Simulation summary

crystal & symmetry & system & theory & V/N [Å³ per atom] \\
\hline
NiAs-type BaO & P63/mmc & - & PET-OMAD-S (machine-learned potential) & 20.1 \\
trigonal Hg3ZnSeSTe2 & P3m1 & m/n superlattice, m = 2, n = 2 & r²SCAN & 29.9 \\